First-principles data

Compound & Symmetry & System & Method & Remark & Result \\
\hline
rutile TiO$_{2}$ & P4$_{2}$/mnm & Ti-site Co (Co$_{Ti}$), charge -2, spin 3/2, about D2h symmetry, nucleus: Co with 6 O at 2.05 to 2.08 Å, part of the defect and with the most spin & HSE06 hybrid DFT & not checked against measurements & ⁵⁹Co NQCC -102 MHz; asymmetry of the EFG tensor 0.17 \\
rutile SnO$_{2}$ & P4$_{2}$/mnm & Sn-site Co (Co$_{Sn}$), charge -1, spin 2, about D2h symmetry, nucleus: Co with 6 O at 2.01 to 2.04 Å, part of the defect and with the most spin & DD-PBE0 on HSE06 geometries & not checked against measurements & ⁵⁹Co NQCC 220 MHz \\
hafnon (HfSiO$_{4}$) & - & Hf-site Co (Co$_{Hf}$), charge -1, spin 2, about C2v symmetry, nucleus: Co with 6 O at 2.03 to 2.12 Å, part of the defect and with the most spin & HSE06 hybrid DFT & not checked against measurements & ⁵⁹Co NQCC 216 MHz; asymmetry of the EFG tensor 0.27 \\
hexagonal GaN & - & Ga-site Co (Co$_{Ga}$), charge +1, spin 5/2, about C3v symmetry, nucleus: Co with 4 N at 1.90 to 1.91 Å, part of the defect and with the most spin & DD-PBE0 on HSE06 geometries & not checked against measurements & ⁵⁹Co NQCC 4.30 MHz \\
HfZrO4 & Pc & Co on Hf's site, polar orthorhombic phase, Hf and Zr in alternate (001) planes, charge -2, spin 3/2, about C1 symmetry, nucleus: Co with 6 O at 2.08 to 2.28 Å, part of the defect and with the most spin & HSE06 hybrid DFT & not checked against measurements & ⁵⁹Co NQCC -62.8 MHz; asymmetry of the EFG tensor 0.76 \\
Si2N2O & Cmc21 & Co on Si's site, charge +1, spin 3, about C1 symmetry, nucleus: Co with 1 O at 1.74 Å and 3 N at 1.80 to 1.91 Å, part of the defect and with the most spin & PBEsol on HSE06 geometries & not checked against measurements; not a gapped ground state in this method & ⁵⁹Co NQCC 60.8 MHz \\
α-Al$_{2}$O$_{3}$ & - & Al-site Co (Co$_{Al}$), charge -2, spin 1, about C3 symmetry, nucleus: Co with 6 O at 2.04 to 2.18 Å, part of the defect and with the most spin & HSE06 hybrid DFT & not checked against measurements & ⁵⁹Co NQCC 5.52 MHz; asymmetry of the EFG tensor 0.00 \\
A-La$_{2}$O$_{3}$ & - & La-site Co (Co$_{La}$), charge -1, spin 3/2, about C3v symmetry, nucleus: Co with 4 O at 2.00 to 2.08 Å, part of the defect and with the most spin & PBEsol on HSE06 geometries & not checked against measurements & ⁵⁹Co NQCC -132 MHz \\